Relaxed structures from a DFT study of the gas-phase oxidative addition RhCp(CO) + HF → RhHCpF(CO)

They can include metastable forms and fragments. Learned potentials proposed many of the starting structures.

A free molecule (6 C, 1 F, 6 H, 1 O and 1 Rh atoms, singlet), relaxed in ωB97X-D3(BJ):
15
pbc="F F F"
Rh -0.081 0.892 -0.016
C 1.118 -1.076 -0.113
H 2.156 -1.153 -0.436
C -0.044 -1.08 -0.977
H -0.038 -1.228 -2.057
C -1.208 -0.997 -0.155
H -2.239 -1.009 -0.505
C -0.777 -0.812 1.19
H -1.415 -0.687 2.063
C 0.666 -0.889 1.201
H 1.293 -0.751 2.082
C 0.627 2.064 -1.3
O 1.035 2.788 -2.074
F 0.274 2.252 1.369
H -1.368 1.689 -0.272

The reactants' complex (6 C, 1 F, 6 H, 1 O and 1 Rh atoms, singlet), relaxed in ωB97X-D3(BJ):
15
pbc="F F F"
Rh -0.194 0.697 -0.383
C -0.8 -0.743 1.029
H -1.799 -0.748 1.465
C -0.381 -1.545 -0.105
H -1.019 -2.18 -0.717
C 0.983 -1.279 -0.294
H 1.609 -1.67 -1.097
C 1.452 -0.433 0.792
H 2.477 -0.083 0.915
C 0.379 -0.165 1.649
H 0.403 0.42 2.567
C -1.692 1.759 -0.474
O -2.634 2.42 -0.517
F 0.897 1.908 -2.074
H 0.317 1.641 -2.756
